DFT results

monoclinic GST-225(010) surface in Cm, #8, thickness t = 6.0 Å by HSE → VBM depth below vacuum 4.51 eV
AlBN2 in P3m1, (11-20) surface, 5.7 Å film by HSEsol → VBM depth below vacuum 5.94 eV
zinc-blende scandium mononitride(110) surface, thickness t = 10.3 Å by r²SCAN → VBM depth below vacuum 3.72 eV
rhombohedral ordered InP0.5As0.5(11-20) surface in R3m, #160, thickness t = 10.6 Å by HSE → VBM depth below vacuum 5.41 eV
trigonal ordered Cd0.5Zn0.5O(11-20) surface in P3m1, #156, thickness t = 8.4 Å by DFT-LDA → VBM depth below vacuum 6.12 eV
monoclinic ordered Hf0.8Zr0.2Se2 in C2/m, #12, nanosheet, 1-layer by r2SCAN+D3(BJ) → VBM depth below vacuum 5.91 eV
Pb3Bi5SbTe12, sheet by GGA-PBE → VBM depth below vacuum 5.36 eV
orthorhombic ordered Zr0.5Ti0.5O2(100) surface in Pmn21, #31, thickness t = 5.8 Å by PBE+U → VBM depth below vacuum 7.28 eV
indium(I) chloride, (001) thin film, thickness ≈ 9 Å by GGA-PBE → VBM depth below vacuum 5.23 eV
m-hafnium dioxide(001) surface, thickness t = 10.5 Å by r²SCAN (remark: doubtful: a label or description may not fit the structure that was computed) → VBM depth below vacuum 7.53 eV
tetragonal silicon dioxide(110) surface in I-4, #82, thickness t = 6.3 Å by GGA-PBE → VBM depth below vacuum 8.13 eV [lab value: SiO2 (amorphous): ionisation energy 9.4 eV]
corundum-type In2O3 in R-3c, (0001) surface, 7.4 Å film by GGA-PBE → VBM depth below vacuum 6.59 eV [lab value: In2O3 (Ia-3): ionisation energy 8.15 eV]